{"formula": "amorphous oxide with a metal composition of In:Ga:Zn = 10:1:1", "case": "O atom (bonded to 3 In; 2.02 Å from the defect) at an O vacancy (charge +2; the missing O was bonded to 2 In and 1 Zn; nearest metals In at 2.4 Å, Zn at 2.5 Å, In at 2.6 Å, In at 3.3 Å and In at 3.6 Å)", "xc": "HSE06 on r²SCAN geometries", "remark": "such values missed their lab check; a learned potential made the glass; the structure isn't a minimum in HSE06; includes a lasting rearrangement of the glass", "quadrupole coupling C_Q of ¹⁷O [MHz]": -3.59}
{"formula": "nitrogen substituting for oxygen in amorphous indium gallium zinc oxide (In:Ga:Zn = 1:4:1)", "case": "O site originally coordinated by three Ga atoms at 1.85, 1.91 and 2.01 Å", "xc": "HSE06 (relaxed in HSE06)", "remark": "a learned potential made the glass; not checked against measurements, and a related check on crystals missed; one site in one model; includes a lasting rearrangement of the glass", "reaction energy of filling the O vacancy (negative if favourable) (from ½N2, charge 0 when empty and -1 when filled, Fermi level at the conduction band minimum) [eV]": -0.60, "reaction energy of filling the O vacancy (negative if favourable) (from ½N2, charge +2 when empty and -1 when filled, Fermi level at the conduction band minimum) [eV]": -0.73}
{"formula": "(101) surface of α-cristobalite SiO2 with 4.9 Q³ silanols/nm²", "case": "band of the bend of OH bonded to Si (mixed with the Si-O stretch of OH bonded to Si; the higher in wavenumber of 2 such; one mode per cell) at the reacting site after the step La-O-H* + HfCl4 → La-O-HfCl3* + HCl (earlier: LaCp3 binds at O-H and loses Cp as CpH, then H2O replaces the grafted group's Cp with OH, releasing CpH (twice)), 1.6 nm² per periodic cell", "xc": "rev-vdW-DF2", "remark": "such values missed their lab check in r2SCAN+rVV10; the product may have lower forms", "harmonic wavenumber [cm-1]": 953}
{"formula": "tetragonal germania", "case": "migration of the Sn_{Ge}–V_{Ge} pair, path: the lowest for long-range travel along one line, charge -4", "xc": "DFT (r2SCAN)", "remark": "a rival form or path lies close; not checked against measurements", "migration volume (positive if pressure raises the barrier) [Å³]": 0.3, "slope of the migration barrier with tensile biaxial strain in the (001) plane [meV/%]": -1, "slope of the migration barrier with tensile strain under uniaxial stress along [100] (minimum over orientations) [meV/%]": -118, "slope of the migration barrier with tensile strain under uniaxial stress along [100] (maximum over orientations) [meV/%]": 118}
{"formula": "(-111) facet of monoclinic HfO2 hydroxylated to 2.3 terminal and 2.3 bridging OH sites per nm²", "case": "band of the O-H stretch of hydrogen-bonded OH bonded to two Hf (the higher in wavenumber of 2 such; one mode per cell) at the reacting site after the step O-H* + Si2Cl6 → O-Si(SiCl3)Cl2* + HCl (SiCl3 = trichlorosilyl), 1.3 nm² per periodic cell", "xc": "r²SCAN+rVV10", "remark": "such values missed their lab check in r2SCAN+rVV10; the product may have lower forms; rough for a hydrogen-bonded group", "anharmonic wavenumber (Morse estimate) [cm-1]": 3253}
{"formula": "hexagonal lanthana", "sg": "P-3m1, no. 164", "case": "F-Ge pair (F_{O}–Ge_{La}), lowest-energy structure taken separately for each charge", "xc": "hybrid DFT (HSE06)", "remark": "not checked against measurements", "relaxation volume (charge +2, Fermi level at the valence band top) [Å³]": 2.2, "relaxation volume (charge +2, Fermi level at the conduction band bottom) [Å³]": 3.9, "slope of the formation energy with tensile biaxial strain in the (001) plane (charge +2, Fermi level at the valence band top) [meV/%]": 193, "slope of the formation energy with tensile strain under uniaxial stress along [100] (charge +2, Fermi level at the valence band top, minimum over orientations) [meV/%]": -1, "slope of the formation energy with tensile strain under uniaxial stress along [100] (charge +2, Fermi level at the valence band top, maximum over orientations) [meV/%]": 50}
{"formula": "reaction Ru(cod)(CO)3* → Ru(CO)3* + cod* on Ru(0001) precovered with 10.1 H per nm²", "case": "1.59 nm² cell, cod: 1,5-cyclooctadiene", "xc": "harmonic transition-state theory on RPBE//rev-vdW-DF2", "remark": "the search may have missed a lower arrangement of the layer; only an estimate, as no saddle converged; may be too fast, as any rise to the separated fragments isn't counted", "log10 of the reaction probability per collision from the gas (300 °C, if the layer doesn't block it)": -20.8}
{"formula": "clean TiN(100) surface", "case": "ordered monolayer of the thiol C7H8S (R-SH → RS* + ½ H2, R = benzyl), coverage 3.74 molecules nm⁻², 1 per surface cell", "xc": "optB88-vdW on rev-vdW-DF2 geometries", "remark": "this kind of calculation missed its lab check; such changes were mostly too negative; noisy by about 0.05 eV", "change in work function on coating [eV]": 0.93}
{"formula": "GaP (F-43m) with a substitutional zinc concentration of 1.5×10²¹ cm⁻³ (6.25% of the gallium sublattice)", "case": "periodic charge-neutral doping, pristine r2SCAN lattice constants, SOC not included", "xc": "HSE06 on r²SCAN geometries", "remark": "this method missed its lab check", "calculated change in the band gap (undoped host with as many holes in jellium) [eV]": 0.012, "optical effective mass (undoped host with as many holes in jellium) [m_e]": 0.475, "unscreened plasma energy (undoped host with as many holes in jellium) [eV]": 2.12}
{"formula": "the reaction Ni(iPr-amd)* → Ni* + iPr-amd* on Al-terminated NiAl(100)", "case": "iPr-amd: N,N'-diisopropylacetamidinate", "xc": "r²SCAN+rVV10//rev-vdW-DF2", "remark": "this method puts whole depositions too far uphill", "reaction energy (each species adsorbed separately) [eV]": -0.14}
{"formula": "amorphous In-Zn oxide (In:Zn = 1:2)", "case": "O atom (neighbours Zn at 2.00 Å (which has 4 O), Zn at 2.07 Å (5 O), In at 2.11 Å (5 O), In at 2.17 Å (6 O)), defect-free, quenched sample 4, 1 eV broadening, energy scale calibrated to ZnO's measured peak", "xc": "r²SCAN with half a core hole", "remark": "such values missed their lab check; a learned potential made the glass", "onset of the O K-edge absorption (where the cross-section reaches 0.25 Mb) [eV]": 531.41, "centroid of the O K-edge absorption (over 528 to 548 eV) [eV]": 538.59, "peak energy of the O K-edge absorption (1st of 3 peaks) [eV]": 533.6, "peak energy of the O K-edge absorption (2nd of 3 peaks) [eV]": 535.6, "peak energy of the O K-edge absorption (3rd of 3 peaks) [eV]": 537.3}
{"formula": "zinc-blende GaAs", "sg": "F-43m", "case": "Ga on As's site next to S on As's site, charge +1, spin 1, about Cs symmetry, nucleus: As with 4 Ga at 2.45 to 2.47 Å, 4.02 Å from the atom with the most spin, mean of 2 alike", "xc": "DD-PBE0 on HSE06 geometries", "remark": "the ground state is unsure", "quadrupole coupling eQVzz/h of ⁷⁵As [MHz]": 15.8, "net spin on the atom (in its Voronoi cell) [electrons]": 0.065}
{"formula": "gallium nitride", "case": "Si-vacancy pair (Si_{Ga}–V_{Ga}), charge -2, C1 symmetry, local vibrational mode: the highest of 6 found about its light atoms, mainly a stretch of N-Si", "xc": "PBEsol at r²SCAN's lattice", "remark": "the defect has a further local mode, which wasn't calculated", "harmonic wavenumber [cm-1]": 925}
{"formula": "ordered Hf0.5Zr0.5O2", "sg": "Pc, no. 7", "case": "Ga-W pair (Ga_{Hf}–W_{Hf}), polar orthorhombic phase, Hf and Zr in alternate (001) planes, charge 0, spin 1/2, about C1 symmetry, nucleus: Hf with 7 O at 2.02 to 2.27 Å, 3.77 Å from the atom with the most spin", "xc": "DD-PBE0 on HSE06 geometries", "remark": "hardly checked against measurements for such a metal; the isotropic part lacks core polarization", "isotropic ¹⁷⁷Hf hyperfine coupling a [MHz]": 3.62, "axial ¹⁷⁷Hf hyperfine coupling b (A∥ = a + 2b) [MHz]": 0.36}
{"formula": "amorphous InZnO_x (In/Zn = 1/1)", "case": "O atom (bonded to 1 In and 2 Zn; 2.96 Å from the defect) at an O vacancy (charge +2; the missing O was bonded to 4 In; nearest metals In at 2.6 Å, In at 2.7 Å, In at 2.7 Å, In at 2.8 Å and Zn at 3.4 Å)", "xc": "LAK on r²SCAN geometries", "remark": "such values missed their lab check; a learned potential made the glass; includes a lasting rearrangement of the glass; the sign means little, as η is near 1", "quadrupole coupling C_Q of ¹⁷O [MHz]": -3.13}
{"formula": "clean β-Si3N4(10-10) surface", "case": "etch step ClF3(g) → ClF2 (on 2 N) + F (on 1 Si), with the surface's N-Si and N-Si parted (ClF3 breaking its Cl-F bond), A_cell = 1.32 nm²", "xc": "r²SCAN+rVV10", "highest occupied level of the slab (before the step, relative to vacuum) [eV]": -5.13, "lowest unoccupied level of the slab (before the step, relative to vacuum) [eV]": -3.27, "change in the cell's outward dipole (with the products adsorbed, from the surface before the step) [e Å]": -0.50}
{"formula": "SiHCl3* → SiHCl2* + Cl* on Co-precovered, Si-terminated CoSi2(111) (5.4 Co/nm²)", "case": "slab cell with a surface area of 1.12 nm²", "xc": "optB88-vdW//rev-vdW-DF2", "remark": "not checked against measurements; it may split as it lands", "reaction energy (each species adsorbed separately) [eV]": -1.37}
{"formula": "CH3CH(CH3)N adsorbed on Al/Cu-terminated η2-CuAl(001) (axes b < c < a)", "xc": "rev-vdW-DF2", "shortest bond from adsorbate N to surface Al [Å]": 1.89, "shortest bond from adsorbate N to surface Cu [Å]": 2.22, "C-C bond length within the adsorbate [Å]": 1.53, "C-N bond length within the adsorbate [Å]": 1.49}
{"formula": "β-gallium(III) oxide", "case": "Pt substituting for Ga, charge 0, spin 1/2, on the Ga site with 6 O at a mean 2.00 Å, about C1 symmetry, nucleus: O with 3 Ga at 1.89 to 2.11 Å and 1 Pt at 2.06 Å, 2.06 Å from the atom with the most spin", "xc": "r²SCAN on HSE06 geometries", "quadrupole coupling eQVzz/h of ¹⁷O [MHz]": -3.28, "net spin on the atom (in its Voronoi cell) [electrons]": 0.013}
{"formula": "2H-MoSe2 (P63/mmc) substitutionally doped with iodine to 6.7×10²⁰ cm⁻³ (2.08% of the selenium sites)", "case": "charge-neutral periodic doped supercell of the layered bulk, at the pristine r2SCAN+rVV10 lattice parameters", "xc": "r²SCAN on r²SCAN+rVV10 geometries", "remark": "the same calculation in HSE06 missed its lab check", "change from spin-orbit coupling in the optical effective mass (undoped host with as many electrons in rigid bands) [%]": 0.0}
{"formula": "amorphous InGaZnO4 with a low mass density of 5.53 g cm⁻³", "case": "O atom (neighbours Ga at 1.81 Å (which has 5 O), Zn at 1.92 Å (4 O), Zn at 1.93 Å (4 O); 3.36 Å from the defect) at an O vacancy (charge 0; the missing O was bonded to 2 In and 1 Ga; nearest metals Ga at 1.2 Å, In at 1.8 Å, In at 2.6 Å, Ga at 3.3 Å and Zn at 3.6 Å), broadening of 1 eV, energy axis shifted so the ZnO peak matches experiment", "xc": "r²SCAN with half a core hole", "remark": "such values missed their lab check; a learned potential made the glass", "onset of the O K-edge absorption (where the cross-section reaches 0.25 Mb) [eV]": 532.82, "centroid of the O K-edge absorption (over 528 to 548 eV) [eV]": 539.03, "peak energy of the O K-edge absorption (the only peak) [eV]": 537.8}
{"formula": "gaseous SnMe(vinyl)", "case": "name: methyl(vinyl)tin", "xc": "binary-encounter-Bethe (BEB) theory on G0W0 levels//ωB97X-D3(BJ)", "remark": "not checked against measurements", "electron-impact ionization rate coefficient (Maxwellian electrons, kT = 2 eV) [m³/s]": 8.3e-16, "electron-impact ionization rate coefficient (Maxwellian electrons, kT = 3 eV) [m³/s]": 5.1e-15, "electron-impact ionization rate coefficient (Maxwellian electrons, kT = 5 eV) [m³/s]": 2.6e-14, "electron-impact ionization rate coefficient (Maxwellian electrons, kT = 10 eV) [m³/s]": 1.1e-13}
{"formula": "a single Mn adatom at a B step (with a triangular microfacet) of Re(0001)", "xc": "transition-state theory on RPBE with r²SCAN+rVV10's prefactor", "remark": "the same calculation in r2SCAN+rVV10 missed its lab check on barriers; only a scale, as the barrier is under 3 kT", "rate per path of hopping on the terrace (100 °C) [s⁻¹]": 1.1e+11, "rate per path of hopping on the terrace (250 °C) [s⁻¹]": 2.4e+11, "rate per path of hopping on the terrace (400 °C) [s⁻¹]": 3.7e+11}
{"formula": "aluminum nitride", "case": "Li-Si pair (Li_{Al}–Si_{Al}), charge 0, C1 symmetry, local vibrational mode: the highest of 2, mainly a stretch of N-Si", "xc": "PBEsol at r²SCAN's lattice", "remark": "may lie within the host's longitudinal optical band", "harmonic wavenumber [cm-1]": 906}
{"formula": "bare (001) surface of monoclinic WO3", "case": "band of the W-O stretch of O bonded to Mo and W (mixed with the Mo-O stretch of O bonded to Mo and W; Mo-Cl stretch of Cl bonded to Mo; one mode per cell) at the reacting site after the step MoO2Cl2 → MoO2Cl* + Cl*, 1.1 nm² per periodic cell", "xc": "DFT-PBEsol", "remark": "the product may have lower forms", "mean length of the stretching bonds [Å]": 1.932}
{"formula": "Si(100)(2×1)-F, one F atop each dimer atom", "case": "etch step (*Si)SiF3 + Cl(g) → *Si• + SiClF3(g) (Cl• breaking the last Si-Si back bond; once the site has reacted with 2 F2), 1.18 nm² slab cell", "xc": "transition-state theory on HSE06-D3(BJ)//r²SCAN+rVV10 with a CCSD(T) cluster correction", "remark": "this method missed its lab check on barriers; a barrierless path may exist; its electronic state is in doubt; semilocal DFT tends to lower or remove radicals' barriers", "log10 of the rate constant of crossing the barrier in s⁻¹ (from the adsorbed state, 25 °C)": 3.9}
{"formula": "the reaction CH3C(O)2CHC(CH3)O* → acac* + O* on Rh(100)", "case": "acac: acetylacetonate", "xc": "r²SCAN+rVV10//rev-vdW-DF2", "remark": "not checked against measurements", "reaction energy (each species adsorbed separately) [eV]": -0.58}
{"formula": "CH3CH(ads) → CH3C(ads) + H(ads) on HfN(100) with mixed Hf/N termination", "xc": "optB88-vdW//rev-vdW-DF2", "remark": "not checked against measurements", "reaction energy (each species adsorbed separately) [eV]": 0.58}
{"formula": "hafnon (hafnium silicate)", "case": "N-P pair (N_{O}–P_{Si}), charge -1, spin 1/2, about C1 symmetry, nucleus: Si with 4 O at 1.61 to 1.63 Å, 3.65 Å from the atom with the most spin", "xc": "PBEsol on HSE06 geometries", "remark": "this charge is never the stable one; not a gapped ground state in this method; the isotropic part lacks core polarization", "isotropic ²⁹Si hyperfine coupling a [MHz]": -0.86, "axial ²⁹Si hyperfine coupling b (A∥ = a + 2b) [MHz]": -0.90}
{"formula": "nickel monosilicide", "sg": "Pnma, no. 62", "case": "Ge_Si–O_Ni pair with O off-center, MnP prototype, 96-site cell, pair distance d = 4.58 Å vs 4.04 Å between their ideal sites, no host neighbors in common, O 3-fold coordinated by Si", "xc": "PBEsol on rescaled r²SCAN geometries", "remark": "not checked against measurements; may include binding to the vacancy beside O", "binding energy (positive if they attract) [eV]": 0.006}
{"formula": "(CH3)3CNH2* → CH3C(CH2)(CH3)NH2* + H* on Cp-precovered Ir(111) (1.9 Cp/nm²)", "case": "slab cell with a surface area of 1.61 nm²", "xc": "r²SCAN+rVV10//rev-vdW-DF2", "remark": "the same calculation in rev-vdW-DF2 missed its lab check on clean surfaces' barriers; the layer has a lower arrangement that the search missed; any barrier to entering the layer is left out", "energy of the transition state relative to the gas-phase reactant [eV]": -0.76}
{"formula": "amorphous oxide with a metal composition of In:Ga:Zn = 5:1:6", "case": "O atom (bonded to 2 In and 3 Zn; 2.71 Å from the defect) at an O vacancy holding one H (charge +1; as H on metal; the missing O was bonded to 1 In and 2 Zn; nearest metals Zn at 1.9 Å, Zn at 2.0 Å, In at 2.3 Å, Zn at 2.8 Å and Zn at 3.1 Å)", "xc": "DFT (r2SCAN)", "remark": "such values missed their lab check; a learned potential made the glass; includes a lasting rearrangement of the glass", "quadrupole coupling C_Q of ¹⁷O [MHz]": 1.79, "field-gradient asymmetry η": 0.65}